Computed values

With r2SCAN, we obtain for a Na interstitial in α-aluminium oxide an excess volume of the cell with one added Na atom over the pristine cell of 17.7 Å³ and a net spin moment change of the simulation cell after inserting one sodium atom of 0.00 Bohr magnetons. With r2SCAN, we obtain for a Na interstitial in Mg₂As₂O₇·2H₂O [P2₁/c] an excess volume of the cell with one added Na atom over the pristine cell of 8.7 Å³ and a net spin moment change of the simulation cell after inserting one sodium atom of 0.00 Bohr magnetons.